- Be2BPN4 (Pc): DD-r2SCANH calculated band gap 7.54 eV
- CoFeP2 (P21/m): r²SCAN calculated band gap 0.00 eV
- CsLiCa2Re2O10 (P4/nmm), element: O: r2SCAN, with a core hole average O 1s core-electron binding energy (CEBE) in the core-hole approach 528.91 eV, ΔEB of O 1s (max − min over sites) 1.24 eV
- BePb26S27 (P3m1): r2SCAN+rVV10 enthalpy of formation -0.67 eV atom⁻¹